DFT results

amorphous SiO2 with 4.1 OH per nm², Co(CO)3(NO) adsorbed, 1.45 nm² cell, gas at 10 Pa / transition-state theory on r2SCAN+rVV10 (remark: not checked against measurements; one patch of a glass that a learned potential made; the slab has a lower form) / common logarithm of the fraction of sites occupied by the intact molecule at equilibrium at 250 °C, disregarding reactions -7.7
(001)-oriented monoclinic HfO2 with an aminated surface of 3.8 NH2 bridges and 3.8 OH bridges per nm², Mo(CO)6 adsorbed, at a gas pressure of 10 Pa, in a 1.06 nm² simulation cell / transition-state theory on rev-vdW-DF2//r2SCAN+rVV10 (remark: not checked against measurements; the slab has a lower form) / common logarithm of the fraction of sites occupied by the intact molecule at equilibrium at 250 °C, disregarding reactions -9.7
clean TiN(100) surface, bis(ethylcyclopentadienyl)ruthenium adsorbed on a full inhibitor layer of diethyl sulfide (bound by Et2S → C2H5S* + C2H5*; 2.2 per nm²), at a gas pressure of 10 Pa, in a 1.78 nm² simulation cell / transition-state theory on r2SCAN+rVV10 (remark: not checked against measurements; with estimated vibrations) / common logarithm of the fraction of sites occupied by the intact molecule at equilibrium at 250 °C, disregarding reactions -7.3
bare W(110) slab, MoO2Cl2 adsorbed on a full inhibitor layer of butanethiol (bound by BuSH → C4H9S* + ½ H2; 6.1 per nm²), at a gas pressure of 10 Pa, in a 1.48 nm² simulation cell / transition-state theory on optB88-vdW//r2SCAN+rVV10 (remark: not checked against measurements; it binds more strongly between the inhibitors; rates may be too high at low temperature; the adsorbed precursor is ionized, so this holds only at about one per cell; with estimated vibrations) / common logarithm of the fraction of sites occupied by the intact molecule at equilibrium at 400 °C, disregarding reactions -7.4